| Compound | Symmetry | Case | Method | Shortest distance between the two Nb atoms [Å] |
|---|---|---|---|---|
| monoclinic ordered HfTa₂.₅Nb₀.₅C₃ | Cm, No. 8 | closely spaced dopants | r2SCAN meta-GGA | 3.086 |
| tetragonal Hf₇NbRh₂Zn₂ | P4mm, No. 99 | mid pair | r2SCAN meta-GGA | 4.590 |
| orthorhombic Ir₄NbSn₇ | Immm, No. 71 | closely spaced dopants | r2SCAN meta-GGA | 3.264 |
| monoclinic Ti₅NbNi₆Ag₃ | Cm, No. 8 | closely spaced dopants | GGA-PBEsol | 3.000 |